DFT results

Task: estimate the rev-vdW-DF2 with spin-orbit coupling result for monolayer PtS2 on a polar monolayer of α-In2Se3 (2×2 on √3×√3 cells, rotated by 30°, the polar layer strained to fit, the polar layer's dipole away from PtS2, which lies on its sixfold side) (remark: not checked against measurements).
Answer: EV − E_vac for PtS2 (E_vac taken beneath the polar layer) -5.135 eV